## Na₂ScCrSe₄ (space group #10), As_Se defect (next to 1 Cr, 3 Na and 2 Sc), 1 of 16 replaced
rMS-RPBEl results
net spin magnetic moment per cell: 11 μ_B
largest single-site spin moment (m_max): 3.097 μ_B